Simulation summary

formula & symmetry & case & functional & remark & result \\
\hline
BiSF & - & sheet & r2SCAN & - & calculated largest spacing between adjacent energy levels near the Fermi level 2.313 eV; calculated energy gap between occupied and unoccupied states 2.313 eV \\
ordered WSe0.5Te1.5 & Cm, No. 8 & - & r2SCAN+rVV10 & - & mean interlayer distance 7.026 Å \\
GeSi8C & Cm & Sn substituting for Ge, 1 in 4 & HISS & doubtful: the cell isn't fully relaxed & calculated largest spacing between adjacent energy levels near the Fermi level 0.551 eV; calculated energy gap between occupied and unoccupied states 0.551 eV \\
Zr5C3N2 & R-3m & neutral H interstitial, 40-atom cell & r2SCAN & - & maximum atomic displacement in the host lattice 0.099 Å \\
ordered AlP0.5As0.5 & Pca21, No. 29 & neutral point defect Al_As, 32-atom cell, chemical potentials of the pure elements & r2SCAN & - & energy of formation 2.73 eV \\
(11-20) Co2La surface & P6/mmm, No. 191 & 9.7 Å thick layer & PBEsol & - & ⟨d_NN⟩ 2.446 Å; film thickness measured between the outermost atomic centers 7.903 Å; closest atom–atom distance 2.156 Å \\
ordered Mg0.5Zn0.5Se & Cm, No. 8 & neutral point defect Mg_Zn (site 2 of 3), periodic cell with 24 atoms & GW (G0W0 from PBE) & - & calculated largest spacing between adjacent energy levels near the Fermi level 3.205 eV; calculated energy gap between occupied and unoccupied states 3.205 eV \\
PdNb5Ta2 & I4/mmm, No. 139 & neutral point defect Ta_Pd, 32-atom cell, chemical potentials of the pure elements & PET-OMat-S (machine-learned potential) & - & energy of formation 0.29 eV \\
ordered In0.75Ga0.25As & Pm, No. 6 & point defect P_As (site 4 of 4), on 1 of 16 sublattice sites & r2SCAN & - & a-axis lattice constant 6.949 Å; b lattice parameter 4.217 Å; cell length c 7.320 Å; avg. dopant–NN distance (4 neighbors) 2.530 Å; per-atom volume change ΔV/V_0 -0.651 % \\
AgBa2O3 & Immm, No. 71 & point defect Pb_Ag, Pb doping level: 11.1% & r2SCAN-L & - & density of states within about 0.4 eV of the Fermi energy 0.112 states/eV per atom \\
Pt2CuIn & I4/mmm & - & PBEsol & - & calculated VBM–CBM gap 0.00 eV \\
KICl2 & C2/c, No. 15 & neutral point defect V_Cl, periodic cell with 32 atoms & HSE06 & doubtful & calculated largest spacing between adjacent energy levels near the Fermi level 1.984 eV \\
(110) GaCo2Ta surface & Fm-3m, No. 225 & 4.2 Å thick layer & PBEsol+DMFT & - & largest lasting magnetic moment of any d shell in the paramagnetic regime 0.170 Bohr magnetons; maximum short-time (τ = 0) d-shell moment 1.448 Bohr magnetons; QP mass enhancement 1.247 \\
Ni2SnAs & Pmmn & (001) surface, 13.0 Å film & r2SCAN & - & ⟨d_NN⟩ 2.412 Å; film thickness measured between the outermost atomic centers 11.83 Å; closest atom–atom distance 2.308 Å \\
La3GeSe2 & C2/m, No. 12 & - & HSE06 & - & density of states within about 0.4 eV of the Fermi energy 0.287 states/eV per atom \\
SnHf2In4O12 & P1, No. 1 & - & r2SCAN+rVV10 & doubtful: it includes the strain energy of another functional's geometry & formation energy referenced to the P1 phases of In4Sn3O12 and In4Hf3O12 8.655 meV/atom \\
AlIn3As3Sb & Pmm2, No. 25 & neutral point defect Al_Sb, 32-atom cell, chemical potentials of the pure elements & r2SCAN & - & energy of formation 2.58 eV \\
Zn2Ni6Ge & - & slab model of the (10-10) surface, slab thickness of about 12 Å, indexed in the ordered cell, Ni atoms nearest the surface replaced with Pt & HSE06 & - & density of states within about 0.2 eV of the Fermi energy 0.455 states/eV per atom \\
pyrochlore V2Y2O7 & - & point defect Pd_V, on 1 of 8 sublattice sites & PBEsol & - & substitution energy 5.04 eV \\
Zr2Sn & P63/mmc & - & HSE06 & doubtful & density of states within about 0.2 eV of the Fermi energy 0.193 states/eV per atom \\
Rh3Sn & P63/mmc & (10-10) surface, 9.6 Å film & LDA & - & workfunction 4.93 eV \\
ordered SnS0.5Se0.5 & Pmc21, No. 26 & - & rev-vdW-DF2 & - & volume 26.1 Å³/atom \\
Heusler Ni2LiGe & - & neutral point defect Ni_Ge, 32-atom cell, chemical potentials of the pure elements & HSE06 & doubtful: it includes the strain energy of another functional's geometry & energy of formation 2.25 eV \\
In8P5As2Sb & Amm2, No. 38 & neutral point defect Sb_In (site 2 of 4), 32-atom cell, chemical potentials of the pure elements & r2SCAN+rVV10 & doubtful & energy of formation 1.98 eV \\